Crystal, Space group, System, Functional, Remark, Mean phonon-defect scattering rate from the mass change alone (2 THz) [ns⁻¹], Mean phonon-defect scattering rate from the mass change alone (3 THz) [ns⁻¹], Mean phonon-defect scattering rate from the mass change alone (4 THz) [ns⁻¹], Mean phonon-defect scattering rate from the mass change alone (6 THz) [ns⁻¹], Mean phonon-defect scattering rate from the mass change alone (8 THz) [ns⁻¹], Mean phonon-defect scattering rate from the mass change alone (12 THz) [ns⁻¹]
3C-SiC, No. 216, "Ga-on-C substitution, charge state +2, 3 unpaired electrons, free-carrier scattering neglected, defect concentration 1 × 10²⁰ cm⁻³", PBEsol (partly with r2SCAN force constants) + T-matrix and Boltzmann transport, "the same calculation in r2SCAN missed its lab check on dopants that give free carriers; leaves out scattering by the defect's spin or reorientation; from a small supercell, whose images affect the defect strongly", 0.37, 2.5, 13, 190, 93, 63